DFT results

When a Zn atom (bonded to 5 O at 1.89 to 2.33 Å) in non-crystalline InGaZnO₄ formed by cooling at 3 kelvin per picosecond (pristine, quenched model 5) is calculated with LAK on r2SCAN geometries (remark: such values missed their lab check; a learned potential made the glass), the ⁶⁷Zn quadrupolar coupling constant C_Q is -31.9 MHz.